First-principles data

- Sr2HfO4 in P42/ncm: PBE0 clamped-ion dielectric permittivity ε(∞) 3.57, frequency of the lowest Γ-point optical mode 35 cm^-1, highest zone-centre vibrational frequency including the LO shift 820 cm^-1
- SnBeCu₂Te₄ in #82: DFT (r2SCAN) clamped-ion dielectric permittivity ε(∞) 13.18